Computed values

compound  symmetry  case  method  remark  result
MoHfSe2Te2  P2/m, #10  -  rev-vdW-DF2  -  DOS near E_F (about ±0.2 eV) 0.666 states/eV per atom
Sn6LaCa  P4/mmm, #123  -2% biaxial strain parallel to (110)  GGA-PBEsol  -  DOS near E_F (about ±0.2 eV) 0.455 states/eV per atom; energy relative to the unstrained structure 7.967 meV atom⁻¹; average in-plane stress (tensile positive) -2.437 GPa
Mo5W  C2/m, #12  -  LAK  -  DOS near E_F (about ±0.2 eV) 0.492 states/eV per atom
rutile VO2  -  pressurized to 10 GPa  LDA  -  DOS near E_F (about ±0.2 eV) 0.735 states/eV per atom
Fe6GaBi  P-6m2  spins ferromagnetic  GGA-PBEsol  -  DOS near E_F (about ±0.2 eV) 0.685 states/eV per atom; spin polarisation of the electronic states near the Fermi level -3.89 %; highest spin moment of any atom 2.261 μ_B
SnCuAg  I4mm, #107  -  GGA-PBEsol  -  DOS near E_F (about ±0.2 eV) 0.281 states/eV per atom; Fermi velocity averaged over the Fermi surface 10.51 10⁵ m/s
PdZn  Pm-3m  on the lattice of AuZn  LDA  -  DOS near E_F (about ±0.2 eV) 0.447 states/eV per atom; Fermi velocity averaged over the Fermi surface 6.423 10⁵ m/s; elastic modulus C11 88.73 GPa; elastic modulus C12 103.3 GPa; elastic modulus C44 56.40 GPa
AuCu3-type ScIn3  Pm-3m  -2.4% uniaxial strain along [111]  LDA  -  DOS near E_F (about ±0.2 eV) 0.502 states/eV per atom
IrO2  P42/mnm  -3% uniaxial strain along [110]  WC  -  DOS near E_F (about ±0.2 eV) 0.466 states/eV per atom
Ni3PtCo2Fe2  P4mm, #99  uniaxial strain ∥ [001]: -1%  GGA-PBE  -  DOS near E_F (about ±0.2 eV) 0.695 states/eV per atom; spin polarisation of the electronic states near the Fermi level -51.59 %; highest spin moment of any atom 2.912 μ_B; energy relative to the unstrained structure 0.588 meV atom⁻¹; uniaxial stress σ (positive in tension) -1.526 GPa
Cu5IrNbTi3  Amm2, #38  pressurized to 8 GPa  vdW-DF-C09  -  DOS near E_F (about ±0.2 eV) 0.541 states/eV per atom
Al5NiTi2  P2, #3  -  GGA-PBE  -  DOS near E_F (about ±0.2 eV) 0.610 states/eV per atom
Hf2PbC  P63/mmc  on the lattice of Hf2InC  GGA-PBEsol  -  DOS near E_F (about ±0.2 eV) 0.420 states/eV per atom
RuSi2  Fm-3m  on the lattice of CoSi2  AM05+SOC  -  DOS near E_F (about ±0.2 eV) 0.593 states/eV per atom; Fermi velocity averaged over the Fermi surface 6.405 10⁵ m/s
Au3Li  I4/mmm, #139  -  AM05  -  DOS near E_F (about ±0.2 eV) 0.222 states/eV per atom; Fermi velocity averaged over the Fermi surface 11.28 10⁵ m/s
GaBNSb  P-6m2, #187  -  MS2  doubtful  DOS near E_F (about ±0.2 eV) 0.028 states/eV per atom